DFT results

N diffusing interstitially in cubic OsAl (No. 221) (under 1 bar each of NH3 and H2, as if the solution stayed dilute and no compound formed) was studied in r2SCAN+rVV10 + harmonic transition-state theory on rescaled r2SCAN geometries and vibrations (remark: not checked against measurements), where its log10 permeability in atoms/(m·s) at 100 °C equals -23.2, its log10 permeability in atoms/(m·s) at 400 °C equals -2.1 and its log10 permeability in atoms/(m·s) at 800 °C equals 8.0.